Simulation summary

Al5NP3Sb [Cm]
functional: PBEsol
formation energy from the elements: -0.5 eV/atom